Simulation summary

Q: What does LMBJ give for the strontium scandium oxide Sr2Sc2O5 (C2/m, No. 12) (remark: doubtful)?
A: The m_e* is 2.56 m_0.

Task: estimate the PBEsol+D3(BJ) result for Ba2 Ca4 S1 Se5 (C2, No. 5) (remark: doubtful).
Answer: m_e* 0.39 m_0

Task: estimate the r2SCAN result for the scandium indium yttrium nitride Sc2In2YN5 (R3m, No. 160).
Answer: m_e* 0.58 m_0

Task: estimate the PBEsol result for Li2 S2 Sc1 Se2 Y1 (P2/m, No. 10) (remark: doubtful).
Answer: m_e* 0.46 m_0

Q: What does r2SCAN give for intermetallic K2CuBi (Cmcm, No. 63)?
A: The m_e* is 0.21 m_0.

Task: estimate the PBEsol result for Ba2Sc2O5 (C2/m).
Answer: m_e* 0.94 m_0

Q: What does mBJ give for F4 H2 K1 Rb1 (I422, No. 97)?
A: The m_e* is 0.64 m_0.

Q: What does TASK give for Mg1 S2 Sc2 Se1 Te1 (P1, No. 1)?
A: The m_e* is 1.50 m_0.

Q: What does r2SCAN+D3(BJ) give for the hafnium platinum sulfide HfPt2S6 (C2/m, No. 12) (remark: doubtful)?
A: The m_e* is 0.81 m_0.

Q: What does optPBE-vdW give for Ag1 F5 O1 Rb2 Zr1 (I4mm, No. 107)?
A: The m_e* is 0.57 m_0.

Q: What does r2SCAN give for SrGeP2 (I-42d)?
A: The m_e* is 0.39 m_0.

Task: estimate the PBEsol result for B2 Li1 Mg2 N4 Na1 (C222, No. 21).
Answer: m_e* 0.46 m_0

Task: estimate the PBEsol result for the gallium aluminum arsenide Ga2AlAs3 (C2221, No. 20).
Answer: m_e* 0.06 m_0

Task: estimate the optB88-vdW result for the barium cadmium hydride Ba2CdH6 (Fm-3m, No. 225).
Answer: m_e* 0.44 m_0

Task: estimate the r2SCAN+D3(BJ)-ATM result for the barium yttrium lutetium oxide Ba4Y3LuO10 (Cm, No. 8).
Answer: m_e* 0.54 m_0

Task: estimate the PBEsol result for the rubidium cesium sulfide RbCsS (P4/nmm, No. 129).
Answer: m_e* 0.35 m_0

Q: What does PBEsol give for the strontium calcium telluride Sr2CaTe3 (P-3m1, No. 164)?
A: The m_e* is 0.33 m_0.

Task: estimate the BEEF-vdW result for Bi4 S1 Se1 Te4 (Pm, No. 6).
Answer: m_e* 0.16 m_0

Q: What does PBEsol give for Cu1 Lu3 Sb2 Te2 (P-4m2, No. 115) (remark: doubtful)?
A: The m_e* is 1.08 m_0.

Task: estimate the PBEsol+U result for the barium manganese tungsten oxide BaMnWO6 (P312, No. 149) (remark: doubtful).
Answer: m_e* 2.98 m_0

Task: estimate the TASK result for GaAlAsSb (P3m1).
Answer: m_e* 0.28 m_0

Task: estimate the TASK result for the silver aluminum tin sulfide AgAlSnS4 (I-4, No. 82).
Answer: m_e* 0.40 m_0

Task: estimate the PBEsol result for As1 Lu1 O6 Sr2 (Fm-3m, No. 225).
Answer: m_e* 0.36 m_0

Task: estimate the GAM result for AlPSiS (P3m1).
Answer: m_e* 0.57 m_0